LaSbTe in P4/nmm, no. 129, neutral Va_La, 24 atoms per supercell, pure elements as reference by PBE → defect formation energy 5.88 eV
Ga6P3As2Sb in P3m1, neutral Ga vacancy (next to 4 P), 36-atom cell, from the pure elements by PET-OMat-S (machine-learned potential) → defect formation energy 3.63 eV
defect chalcopyrite CdIn2Se4 in I-4, neutral Cd interstitial, 35-atom cell, from the pure elements by vdW-DF-C09 → defect formation energy 1.52 eV
yttrium hexaboride (YB6) in Pm-3m, no. 221, neutral B_i, Y-rich environment, 28 atoms per supercell by SevenNet-0 (machine-learned potential) (remark: doubtful) → defect formation energy 1.23 eV